Simulation summary

Crystal & Space group & System & Method & Result \\
\hline
Nb$_5$HfN$_6$ & #12 & - & SevenNet-0 (machine-learned potential) & volume 11.1 Å³ per atom \\
IrPdGe & #194 & at 4 GPa & GGA-PBE & density of states within about 0.2 eV of the Fermi level 0.524 states/eV per atom \\
NbTaO$_5$ & #63 & at 2 GPa & rSCAN & volume 18.5 Å³ per atom \\
PtCu3 & Pm-3m & - & r²SCAN & density of states within about 0.2 eV of the Fermi level 0.393 states/eV per atom; mean Fermi velocity 6.578 10⁵ m/s \\
SbVS$_4$ & #156 & -1% biaxial strain in the (0001) plane & PBE+D3(BJ) & strain normal to the (0001) plane 0.667 % \\
PdPt$_3$GeSi$_3$ & #6 & - & DFT-LDA & lattice constant a 5.569 Å; lattice constant b 3.580 Å; lattice constant c 5.965 Å; density 11.85 g/cm³; mean distance to the nearest neighbour 2.421 Å; β of the conventional cell 90.14 ° \\
B2 MoW & - & - & GGA-PBEsol & density of states within about 0.2 eV of the Fermi level 0.518 states/eV per atom; mean Fermi velocity 6.440 10⁵ m/s; Drude plasma energy (mean over directions) 7.436 eV; resistivity times mean free path, ρλ (mean over directions) 7.296 10⁻¹⁶ Ω m² \\
GaInAg$_7$Au & #6 & - & vdW-DF-C09 & density of states within about 0.2 eV of the Fermi level 0.266 states/eV per atom \\